First-principles data

| compound | symmetry | method | atomic volume [Å³/atom] |
|---|---|---|---|
| tetragonal Sn₂Pt₉Mo | P4/mmm, no. 123 | r²SCAN | 16.0 |
| tetragonal AlNiCaSi₂ | I4̄m2, no. 119 | r²SCAN | 16.4 |